At the GGA-PBE level, a neutral Al vacancy in NbRu2Al (space group Fm-3m) (32-atom cell, from the pure elements) shows a formation energy E_f of 4.50 eV.

According to SevenNet-0 (machine-learned potential), a neutral vacancy on the zinc sublattice (site 1 of 2) in MgBeZn2S4 (space group R3m, no. 160) (32-atom cell, chemical potentials of the pure elements) has a formation energy E_f of 3.43 eV.

According to MACE-MPA-0 (machine-learned potential), neutral antisite silicon on the hafnium sublattice (site 1 of 2) in Hf2SnSiO8 (space group Cmm2, no. 35) (24-atom cell, chemical potentials of the pure elements) has a formation energy E_f of 4.24 eV.

According to GGA-PBEsol, a neutral vacancy on the oxygen sublattice (site 2 of 6) in Hf2ZrTaO8 (space group Amm2, no. 38) (24-atom cell, chemical potentials of the pure elements) has a formation energy E_f of 4.58 eV.

At the LDA level, a neutral vacancy on the cadmium sublattice (site 2 of 7) in Cd7S5Te2 (space group R3m, no. 160) (42-atom cell, chemical potentials of the pure elements) shows a formation energy E_f of 2.90 eV.

According to SevenNet-0+D3(BJ) (machine-learned potential), a neutral vacancy on the sulfur sublattice (site 3 of 3) in La3AgGeS7 (space group P63, no. 173) (24-atom cell, chemical potentials of the pure elements) has a formation energy E_f of 1.91 eV.

According to GGA-PBE, a neutral F vacancy in AgHF2 (space group R-3m) (52-atom cell, from the pure elements) has a formation energy E_f of 3.74 eV.

At the r²SCAN level, a neutral vacancy on the fluorine sublattice (site 2 of 3) in MgZn3F8 (space group Immm, no. 71) (36-atom cell, chemical potentials of the pure elements) (remark: doubtful: a missing or small moment may come from starting with too little spin, or none) shows a formation energy E_f of 6.02 eV.

At the PET-OMat-S (machine-learned potential) level, a neutral vacancy on the scandium sublattice (12-fold site) in Sc6GaTe2 (space group P-62m, no. 189) (27-atom cell, chemical potentials of the pure elements) shows a formation energy E_f of 1.38 eV.

According to GGA-PBE, a neutral Mn-on-Co antisite in Nb2MnCoSb2 (space group R3m) (24-atom cell, from the pure elements) has a formation energy E_f of 1.10 eV.

According to MACE-MPA-0+D3(BJ) (machine-learned potential), a neutral vacancy on the oxygen sublattice (next to 1 Ge) in Hf2GeSiO8 (space group I-4m2, no. 119) (36-atom cell, chemical potentials of the pure elements) has a formation energy E_f of 3.96 eV.

According to GGA-PBEsol, a neutral vacancy on the oxygen sublattice (site 4 of 4) in HfZr2TiO8 (space group Cmm2, no. 35) (24-atom cell, chemical potentials of the pure elements) (remark: doubtful: it includes the strain energy of another functional's geometry) has a formation energy E_f of 6.57 eV.

According to SevenNet-l3i5 (machine-learned potential), a neutral vacancy on the germanium sublattice (site 3 of 15) in SnGe15 (space group P3m1, no. 156) (in the tin-rich limit, using a cell of 48 atoms) has a formation energy E_f of 1.61 eV.

At the GGA-PBEsol level, neutral antisite titanium on the palladium sublattice (next to 2 Pd, 8 Si and 4 W) in TiWPd2Si4 (space group P4/mmm, no. 123) (32-atom cell, chemical potentials of the pure elements) shows a formation energy E_f of 0.78 eV.

At the LDA level, neutral antisite sulfur on the selenium sublattice in a sheet of Ga2SeS (48-atom cell, chemical potentials of the pure elements) (remark: doubtful: it includes the strain energy of another functional's geometry) shows a formation energy E_f of -0.34 eV.

At the vdW-DF-cx level, neutral interstitial phosphorus in GaAlP2 (space group P3m1, no. 156) (36-atom cell, chemical potentials of the pure elements) (remark: doubtful: it includes the strain energy of another functional's geometry) shows a formation energy E_f of 3.00 eV.

According to r²SCAN, a neutral vacancy on the titanium sublattice (site 1 of 3) in TaTi3Si4 (space group Pmmm, no. 47) (32-atom cell, chemical potentials of the pure elements) has a formation energy E_f of 2.02 eV.

At the PET-MAD-S 1.6 (machine-learned potential) level, a neutral vacancy on the indium sublattice (site 2 of 5) in In5AlAs6 (space group P1, no. 1) (36-atom cell, chemical potentials of the pure elements) shows a formation energy E_f of 3.89 eV.

At the r²SCAN level, a neutral vacancy on the silicon sublattice (site 1 of 4) in SnGeSi4N8 (space group Pm, no. 6) (28-atom cell, chemical potentials of the pure elements) (remark: doubtful: it includes the strain energy of another functional's geometry) shows a formation energy E_f of 11.39 eV.

According to r²SCAN, a neutral vacancy on the tellurium sublattice (site 1 of 2) in Cd5S2SeTe2 (space group Cm, no. 8) (30-atom cell, chemical potentials of the pure elements) has a formation energy E_f of 2.34 eV.

According to GGA-PBE, a neutral Ti vacancy in TiAgZn3P4 (space group P-43m) (36-atom cell, from the pure elements) has a formation energy E_f of 4.41 eV.

At the PET-OMat-S (machine-learned potential) level, a neutral Be vacancy (site 1 of 3) in Be3Cu (space group C2/m) (24-atom cell, Cu-rich) shows a formation energy E_f of 0.71 eV.

At the r²SCAN level, a neutral Al-on-Sb antisite (next to 3 Al and 1 Ga) in Ga2AlSb3 (space group P3m1) (24-atom cell, from the pure elements) (remark: doubtful: it includes the strain energy of another functional's geometry) shows a formation energy E_f of 2.26 eV.

At the r²SCAN level, a neutral vacancy on the indium sublattice (next to 8 Ta) in Ta6In5 (space group P63/mmc, no. 194) (in the tantalum-rich limit, using a cell of 44 atoms) (remark: doubtful: it includes the strain energy of another functional's geometry) shows a formation energy E_f of 2.85 eV.